the gas-phase dissociative ionization e⁻ + MoCpH(CO) → MoCp(CO)⁺ + H + 2 e⁻ was studied in B2GP-PLYP-D3(BJ)//ωB97X-D3(BJ) (remark: not checked against measurements), where its thermochemical reaction threshold ΔE(0 K) equals 9.18 eV.
An O atom (neighbours Ga at 2.00 Å (which has 5 O), In at 2.09 Å (5 O), In at 2.14 Å (6 O), In at 2.18 Å (5 O)) in amorphous indium-gallium oxide (3:1 In:Ga) (defect-free, quenched sample 1) was studied in LAK ΔSCF on r2SCAN geometries (remark: not checked against measurements; a learned potential made the glass), where its O 1s chemical shift in binding energy, referenced to the average of all O sites in the defect-free film equals 0.27 eV.